Computed values

cubic Co (No. 225), P_i, ferromagnetic, most stable site, P next to 6 Co by RPBE -> q_Bader(P) -0.27 e, P Bader volume 11.5 Å^3, P magnetic moment 0.04 Bohr magnetons, net magnetic moment change vs. the perfect lattice -4.3 Bohr magnetons
amorphous Ga-Zn-O with Ga:Zn = 2:1, Ga atom (bonded to 4 O at 1.82 to 1.86 Å) (the higher in coupling of 2 such), defect-free, quenched sample 3 by LAK on r²SCAN geometries (remark: such values missed their lab check; a learned potential made the glass) -> ⁷¹Ga quadrupole coupling constant (C_Q) 10.8 MHz
low-cristobalite SiO2 (101) facet terminated by single silanols at 4.9/nm², intact adsorbed Ni(acac)2, coverage 0.61 per nm² by r²SCAN on r²SCAN+rVV10 geometries -> adsorption-induced vacuum level shift ΔE_vac (relative to the surface without adsorbate) -0.77 eV
reaction Mo(PhEt)2* → Mo(cyclo[C(CHCH3)CHCHCHCHCH])(PhEt)* + H* on Mo(321), PhEt: ethylbenzene by harmonic transition-state theory on RPBE//rev-vdW-DF2 (remark: an adsorbate's ring lies on the surface, and has nearly left its metal) -> log10(kf/s⁻¹) at 200 °C 5.7, log10(kf/s⁻¹) at 300 °C 6.8, log10(kf/s⁻¹) at 400 °C 7.7
beta-Si3N4, Ti_Si–Vac_N pair, on the N site with 3 Si neighbours at a mean 1.73 Å, net spin 0 μB at charge -1 and 1 μB at charge -2, in a metastable form at charge -2 by HSE06 + one-dimensional multiphonon theory (remark: other routes probably dominate; depends on where the coupling is taken; such values missed their lab check badly, and real capture can be far faster) -> direct multiphonon electron capture cross-section at 300 K, charge state -1 3.8e-23 cm², direct multiphonon electron capture cross-section at 150 K, charge state -1 4.2e-24 cm², direct multiphonon electron capture cross-section at 450 K, charge state -1 1.5e-22 cm², electron capture coefficient Cn at 300 K by direct multiphonon capture, initial charge state -1 5.3e-16 cm³/s, thermal activation energy of σn near 300 K, electron capture at q = -1 0.08 eV
hydroxylated (-111) surface of monoclinic HfO2 with 2.3 terminal and 2.3 bridging OH groups per nm², adsorbed product of the step O-H* + O-ZnEt* → (O)2Zn* + C2H6 (earlier: ZnEt2 binds at O-H and loses Et as C2H6), coverage 0.76 per nm² by r²SCAN on r²SCAN+rVV10 geometries (remark: the product may have lower forms) -> adsorption-induced vacuum level shift ΔE_vac (relative to the surface without adsorbate) -0.11 eV
amorphous Ga-Zn oxide (Ga:Zn = 1:5), Zn atom (bonded to 4 O; 2.43 Å from the defect) at interstitial H (charge +1; as a hydroxyl; nearest metals Zn at 2.4 Å, Ga at 2.5 Å, Zn at 2.6 Å, Zn at 2.6 Å and Zn at 2.8 Å) by HSE06 on r²SCAN geometries (remark: such values missed their lab check; a learned potential made the glass; includes a lasting rearrangement of the glass) -> QCC C_Q for Zn-67 -24.0 MHz
Si vacancy decorated with 3 H atoms near the interface of Si4O5N2 on Si(001), 1.0 Å into the Si from interface 1 by HISS (remark: one site in one model; shallow levels aren't counted) -> energetically favored charge state with EF at the VBM of silicon 1 e, most stable charge state for a Fermi level at the Si conduction-band edge -1 e
cubic diamond (C), Mg_C–H_i pair, in its lowest form at each charge by DD-r²SCAN -> minimum principal component of the elastic dipole tensor for q = 0 (positive = expansive) 27.7 eV, second-largest principal component of the elastic dipole tensor for charge state 0 (positive if the defect expands the lattice) 40.2 eV, highest principal component of the elastic dipole tensor, P_max (charge state 0, positive for expansion of the host) 45.0 eV
reaction Al(CH3CH(CH2)CH3)Cl2* → AlCl2* + CH3CH(CH2)CH3* on Al-terminated D023-ZrAl3(110) by harmonic transition-state theory on optB88-vdW//rev-vdW-DF2 (remark: the same calculation in rev-vdW-DF2 missed its lab check on barriers) -> log10(kf/s⁻¹) at 200 °C 7.4, log10(kf/s⁻¹) at 300 °C 8.3, log10(kf/s⁻¹) at 400 °C 8.9, log10 of the site-normalized backward rate constant in s⁻¹ at unit coverages, 300 °C 10.3, reactive sticking coefficient at 300 °C (log10) 0.0
N2O* dissociating to NO* + N* on Ru(0001) at 1.9 chd/nm², 1.59 nm² cell, chd: 1,3-cyclohexadiene by r²SCAN+rVV10//rev-vdW-DF2 (remark: not checked against measurements) -> reaction energy at infinite separation of the adsorbed species -1.88 eV
H_i close to the Si(001)–Si2N2O boundary, 2.7 Å into the Si from interface 1, bonded to 1 N at charge +1, bonded to 1 Si at charge -1 by TASK (remark: one site in one model; a metastable level in HSE06; its depth differs with its charge; the same calculation in HSE06 missed its lab check) -> +1/0 CTL with respect to the VBM of Si 0.94 eV
clean Si(001)-(2×1) surface, band of the Sn-H stretch of SnH3 bonded to Ge (one mode per cell) at the reacting site after the step SnH4(g) → SnH3* + H* (at neighbouring atoms of two dimers in one row (bare Ge and bare Ge)), 2.4 nm² cell by r²SCAN+rVV10 (remark: not checked against measurements; the product may have lower forms) -> IR band intensity per simulation cell (electric field along the surface normal) 22 km/mol
hexagonal AlN (No. 186), N-site C at a c-type TSD, Burgers vector [0001], line along [0001], lowest core structure found, one defect per 10.0 Å of line by HSE06 on r²SCAN geometries (remark: the same calculation in r2SCAN missed its lab check in Si) -> binding energy to the dislocation (positive = attractive) at a Fermi level 1.8 eV above the VBM 3.77 eV, binding energy to the dislocation (positive = attractive) at a Fermi level 3.94 eV above the VBM 1.55 eV
amorphous InGaZnO_x (In/Ga/Zn molar ratio 3/1/2), Ga atom (bonded to 4 O; to 5 O without the defect; 2.70 Å from the defect) at an O vacancy with one H 2.8 Å away (charge -1; as H on metal; the missing O was bonded to 1 In, 1 Ga and 2 Zn; the metals nearest to the vacant site are Ga at 1.5 Å, In at 1.8 Å, Zn at 2.7 Å, Zn at 2.9 Å and Zn at 3.0 Å) by HSE06 on r²SCAN geometries (remark: such values missed their lab check; a learned potential made the glass; it may ionize in a larger cell; metals trap two of the electrons, and in HSE06 such forms are almost never as stable as charge +1) -> ⁷¹Ga quadrupole coupling constant (C_Q) 21.3 MHz
alpha-Al2O3 (R-3c), C on Al's site next to Zr on Al's site, charge +1, spin 1/2, about C3 symmetry, nucleus: O with 1 C at 1.39 Å and 3 Al at 1.96 to 2.21 Å, 1.39 Å from the atom with the most spin, mean of 3 alike by DD-PBE0 on HSE06 geometries (remark: this charge is never the stable one) -> ¹⁷O A_iso -36.4 MHz, ¹⁷O anisotropic hfi parameter (A∥ − a)/2 -12.8 MHz, ¹⁷O quadrupolar coupling constant CQ -9.34 MHz, Voronoi atomic spin population ρ 0.064 electrons
the gas-phase protolysis InHCl2 + H2 → InH2Cl + HCl by r²SCAN-D4//ωB97X-D3(BJ) -> enthalpy change of the reaction at 298 K 100.7 kJ mol⁻¹
rhombohedral ZnInGaO4 (No. 160), Gd_In, ordered model, neutral, 1e20 defects/cm³, averaged over directions by r²SCAN + T-matrix and Boltzmann transport (remark: this method missed its lab check; the real, disordered material conducts heat much less well) -> 300 K lattice thermal conductivity with phonon MFPs boundary-limited to 20 nm 5.37 W/m·K, 300 K lattice thermal conductivity with phonon MFPs boundary-limited to 100 nm 9.32 W/m·K, 300 K lattice thermal conductivity with phonon MFPs boundary-limited to 1000 nm 15.4 W/m·K
amorphous In-Ga-O with In:Ga = 2:1, O atom (bonded to 1 In and 3 Ga; 2.87 Å from the defect) at an O vacancy (charge 0; the missing O was bonded to 1 In and 2 Ga; nearest metals Ga at 1.7 Å, Ga at 2.0 Å, In at 2.4 Å, In at 2.9 Å and Ga at 3.7 Å) by DFT-r2SCAN (remark: not checked against measurements; a learned potential made the glass; it may ionize in a larger cell; with the core hole its sign may differ) -> initial-state ΔBE(O 1s) vs. the O mean in the defect-free film 0.69 eV, O 1s BE shift (initial state only, same atom, defective minus pristine) -0.04 eV
gaseous SiOCl(OH), name: chloro(hydroxo)oxosilicon by G0W0@ωB97X-D3(BJ)//ωB97X-D3(BJ) -> BE of occupied level 7 (levels counted from the highest, degeneracies grouped) 16.3 eV
HfZrO4 (No. 7), Al_Zr–W_Hf pair, polar orthorhombic phase, Hf and Zr in alternate (001) planes, charge -2, spin 3/2, about C1 symmetry, nucleus: W with 6 O at 2.08 to 2.24 Å, part of the defect and with the most spin by DFT-HSE06 (remark: transition-metal guests' couplings missed their lab check; much of the isotropic part may be the PAW potential's error; the PAW potential made test molecules' isotropic parts too large; the orbital term is left out, and may be large; the isotropic part lacks core polarization; in a test radical the isotropic part was over 25% off the all-electron value) -> tungsten-183 isotropic HFCC -144 MHz
cubic Ga7AlAs8 (No. 216), Mn_Al, an ordered alloy by DFT-r2SCAN -> number of unpaired electrons in the 0 charge state 4, number of unpaired electrons in the -1 charge state 5, local magnetic moment on the Mn atom in charge state 0, within its PAW sphere 4.03 Bohr magnetons, local magnetic moment on the Mn atom in charge state -1, within its PAW sphere 4.21 Bohr magnetons
Ru atom inserted into amorphous TiSi2O6, charge +3, Fermi level at mid-gap, mean over cells' lowest sites by r²SCAN+rVV10 on r²SCAN geometries (remark: not checked against measurements; a learned potential made the glass) -> solution energy relative to bulk Ru 3.19 eV, solution energy referenced to the isolated Ru atom -3.48 eV
Zn-Ti co-doped h-BN-like AlN (8.33% Zn, 8.33% Ti of cation sites), constrained to be planar, clamped to the wurtzite phase's (0001) plane at +3% biaxial strain, one quasi-random Al40Zn4Ti4N48 cell by DFT-PBEsol (remark: not checked against measurements) -> ΔE relative to the wurtzite film 131.8 meV per formula unit